Simulation summary

formula; symmetry; case; method; adsorption energy of intact H₂O (r²SCAN) [eV]
ScIr2Si2; I4/mmm; (001) surface; r2SCAN; -1.06
Sr4RhSn2O10; P21/c; (100) surface; r2SCAN; -1.07
Ru2ZnSn; P4/mmm; (110) surface; r2SCAN; -0.36
BiAgW₂Nb₄(010) slab; Cmcm, #63; -; r2SCAN; -0.28
NbTaBC(010) slab; Cmcm, #63; -; r2SCAN; -0.92
CuIr₂B(0001) slab; P6₃/mmc, #194; -; r2SCAN; -0.48
Ta3W2Sb2; I4/mmm; (001) surface; r2SCAN; -0.12
PtLuB₃(131) slab; Cmcm, #63; -; r2SCAN; -1.01
Pd₂Os₂TiHf₂(001) slab; I4/mmm, #139; -; r2SCAN; -0.41
Ni₃Si(110) slab; I4̄, #82; -; r2SCAN; -0.59
Sc3Hf4N8; R-3m; (0001) surface; r2SCAN; -0.43
AuNb₂C(0001) slab; P3̄m1, #164; -; r2SCAN; -0.28
Ca2BiRu2O7; Cmc21; (100) surface; r2SCAN; -0.95
Sn₄InZn₆BiO₆(100) slab; Pm, #6; -; r2SCAN; -1.17
Ta₃SiB₄(001) slab; Pmmm, #47; -; r2SCAN; -0.16
Nb6Si5; Ibam; (001) surface; r2SCAN; -1.04
AgTi₂C(0001) slab; R3̄m, #166; -; r2SCAN; -0.28
Zn₂Ni₂₀MoB₆(111) slab; Fm3̄m, #225; -; r2SCAN; -0.74
Re₂BiO₆(100) slab; C2/c, #15; -; r2SCAN; -0.78
NiCu35Ge4; Pmm2; (001) surface; r2SCAN; -0.57
Nb3Bi; P4/nmm; (001) surface; r2SCAN; -0.11
CrPt4Ga2; Pnma; (001) surface; r2SCAN; -0.43
chalcopyrite MgSiAs₂(110) slab; -; -; r2SCAN; -1.37
Na2Pt2CuAg; C2/m; (10-1) surface; r2SCAN; -0.67